Simulation summary

With HSE06, we obtain for V_O near the a-SiO2/a-InGaZnO4 interface, model 2 (5.5 Å from interface 2 in a-InGaZnO4, coordinated by 3 Ga and 1 In) (remark: one site in one model; one charge is only metastable; not converged with the cell's size; a lower structure may be missing; this method missed its lab check) an E(+2/+1) − E_V, with E_V of amorphous InGaZnO4 of 3.74 eV, a trap depth below the conduction band of amorphous InGaZnO4, +2/+1 transition of -1.11 eV, an E(+2/+1) − E_V, with E_V of amorphous SiO2 of 4.49 eV and a trap depth below the conduction band of amorphous SiO2, +2/+1 transition of 2.98 eV.
Calculations on O vacancy with added H near the amorphous Al2O3/amorphous InGaZnO4 interface (5.1 Å from interface 2 on the amorphous Al2O3 side) with TASK (remark: one site in one model; one charge is only metastable; the passivant doesn't stay bonded at the defect; includes a wider rearrangement of the stack; its depth differs with its charge; the same calculation in HSE06 missed its lab check) yield an E(+3/+2) − E_V, with E_V of amorphous InGaZnO4 of 5.26 eV and an E(+3/+1) − E_V, with E_V of amorphous InGaZnO4 of 2.50 eV.